With r²SCAN+rVV10, we obtain for NiHf in R-3m (remark: doubtful: it includes the strain energy of another functional's geometry) an energy relative to the P31m structure of 285.8 meV/atom.